RPBE//rev-vdW-DF2 run on the reaction CH3CH2OH* → CH2CH2OH* + H* on Mo(110) precovered with 2.3 (EtCp) per nm², 1.75 nm² cell (remark: not checked against measurements) finished: reaction energy (each species adsorbed separately) = 0.92 eV
ωB97M-V//r2SCAN+rVV10 run on otherwise clean InP(110) surface, reaction CH3* + H* → CH4(g) (recombinative desorption) at two top atoms that face each other across a trough (In-CH3 and P-H), lateral cell area of 1.47 nm² (remark: not checked against measurements) finished: reaction energy (to the separated products) = -0.44 eV, reaction energy (to the adsorbed products, before desorption) = -0.68 eV, desorption energy of the gaseous product = 0.24 eV
r2SCAN on r2SCAN+rVV10 geometries run on threefold-coordinated (sp²) amorphous BN, reaction B-N + H2S → B-SH + H-N of one molecule with one B-N bond, bond selected as typical, B–N distance 1.42 Å, first shell of 3 N for the attacked B and 3 B for the leaving N, B–N–B angles involving the bond 102°, 115° (remark: the same calculation in r2SCAN+rVV10 missed its lab check on reaction energies; the glass is a bond-switching model; the attacked bond doesn't fully break) finished: reaction energy (from the free gas and the empty glass, negative if favourable) = 1.17 eV
rev-vdW-DF2 run on elementary reaction ZrF4(ads) + AlH3(ads) → AlH3F(ads) + ZrF3(ads) on the Al-terminated (110) surface of ZrAl3 (D0_23) (remark: this method puts whole depositions too far uphill) finished: reaction energy (each species adsorbed separately) = 0.94 eV
r2SCAN+rVV10//rev-vdW-DF2 run on the reaction SiH3CH3* → CH3* + SiH3* on Si-terminated Mo3Si(110) precovered with 7.4 Br per nm², 1.35 nm² cell (remark: not checked against measurements; the layer rearranges into a higher form than its reference, and a lower one may exist; an adsorbed state may be short-lived) finished: reaction energy (each species adsorbed separately) = 1.16 eV
rev-vdW-DF2//r2SCAN+rVV10 run on Si0.5Ge0.5(100)-(2×1), with one H on each dimer atom, etch step (*Si)SiH3 + *Ge-H → *Si-*Ge + SiH4(g) (SiH4 leaving, with a neighbour's H; once the site has reacted with 2 H2), at the Si that starts bonded to H at 1.48, H at 1.49, H at 1.49 and Si at 2.35 Å, whose 2.35 Å bond breaks, 1.22 nm² cell (remark: not checked against measurements; one random arrangement of the alloy; the atom is taken from another neighbour than the equation's) finished: reaction energy (to the separated products, at the best site found) = 1.19 eV
rev-vdW-DF2 run on HCOOH* dissociation to CHOH* + O* on CO/Rh(211) with 9.4 CO species/nm², lateral cell area: 1.07 nm² (remark: not checked against measurements) finished: reaction energy (each species adsorbed separately) = 0.96 eV
optB88-vdW//rev-vdW-DF2 run on reaction PH* → H* + P* on Al/Cu-terminated θ-CuAl2(101) (remark: not checked against measurements) finished: reaction energy (each species adsorbed separately) = -0.23 eV